Formula & System & Theory & Remark & ¹⁷O quadrupolar coupling constant C_Q [MHz] \\
\hline
amorphous InGaZnO4 (cooled at 3 K/ps) & O atom (bonded to 1 In, 1 Ga and 1 Zn at 1.85 to 2.08 Å), defect-free, quenched sample 7 & LAK on r²SCAN geometries & such values missed their lab check; a learned potential made the glass & 3.41 \\